Simulation summary

With r2SCAN, we obtain for ordered Sn0.75Ge0.25Te [#160] a Fröhlich α for holes of 0.17 and an electron polaron coupling constant α of 0.27. When ScSi (Cmcm) is measured, the resistivity is 30 μΩ cm (293 K). Calculations on ScSi [Pnma] with r2SCAN yield an a-axis resistivity at 300 K of 43 uOhm cm, an electrical resistivity along the b axis at 300 K of 9.5 uOhm cm and a ρ (I ∥ c) at 300 K of 32 uOhm cm. With r2SCAN+rVV10 and r2SCAN, we obtain for As4 Ga4 Hg1 Se1 [#160] a max. thickness-shear k² of 0.7 %, a largest effective e31 of a substrate-clamped film of 0.22 C m⁻² and a maximum piezoelectric energy-harvesting figure of merit (FOM) of 0.4 GPa. Calculations on Ba2CeTaO6 [C2/m] with r2SCAN+U yield an enthalpy of formation of -3.5 eV per atom. Calculations on Co1 F4 Zn1 [#14] with r2SCAN+U (remark: without LO-TO splitting) yield a highest phonon wavenumber at q = 0 (without LO–TO splitting) of 518 cm⁻¹. Calculations on electrons in the conduction band of Bi1 F6 Na1 Rb2 [#225] with HSE06 + spin-orbit coupling yield a Seebeck coefficient (1e+18 cm⁻³ doping, 600 K) of -756 uV/K, a Seebeck coefficient (1e+19 cm⁻³ doping, 600 K) of -558 uV/K, a Seebeck coefficient (1e+20 cm⁻³ doping, 600 K) of -360 uV/K and a Seebeck coefficient (1e+21 cm⁻³ doping, 600 K) of -166 uV/K. With r2SCAN and r2SCAN+rVV10, we obtain for Al1 Se3 Si1 [#162] an ε(0) of 11. Calculations on northupite (Na3Mg(CO3)2Cl) with r2SCAN yield an ωLO,max of 1536 cm⁻¹. With r2SCAN, we obtain for Mg2 O3 Zn1 [#36] an ωLO,max of 692 cm⁻¹. With r2SCAN+rVV10, we obtain for La1 Sc1 Se6 Y2 [#146] (at 600 K) a phonon thermal conductivity (κph) of 0.95 W/mK, a lattice thermal conductivity without isotope scattering of 0.95 W/mK, a κ_lat (grain size 100 nm) of 0.78 W/mK, a phonon thermal diffusivity of 0.66 mm²/s, a heat capacity at constant volume (Cv) of 1.44 MJ/(m³ K) and a heat-capacity-weighted anharmonic linewidth (% of frequency) of 5.5. With r2SCAN+U, we obtain for K2 O8 V3 [#100] a heat capacity per unit mass at constant volume and 298 K of 0.680 J g⁻¹ K⁻¹. Calculations on ZrNBr [R-3m] with r2SCAN+rVV10 yield a convex hull distance ΔE_hull of 0.0 meV atom⁻¹, a cohesive energy per atom of 6.03 eV per atom and a crystal density of 5.47 g/cm3. Calculations on Co1 Nb4 P1 [#124] with r2SCAN yield a Tc (μ* = 0.10) of 4.1 K and a Tc (μ* = 0.16) of 1.6 K. Calculations on Ga2SbAs [I-42d] with r2SCAN yield a temperature coefficient of the valence band edge at 300 K (fixed lattice) of 0.12 meV/K, a fixed-lattice zero-point renormalisation of the valence band edge of 15 meV and a valence band edge shift at 300 K (fixed lattice) of 41 meV. Calculations on F11 In1 Nb2 [#72] with r2SCAN (remark: has imaginary modes; without LO-TO splitting) yield a highest phonon wavenumber at q = 0 (without LO–TO splitting) of 677 cm⁻¹. With r2SCAN+rVV10, we obtain for BaMg2Sb2 [I4/mmm] (at 300 K) a median heat-carrier speed in the least thermally conductive direction of 1.5 km/s and a median lifetime of the phonons responsible for heat conduction along the hardest heat-flow direction of 11 ps.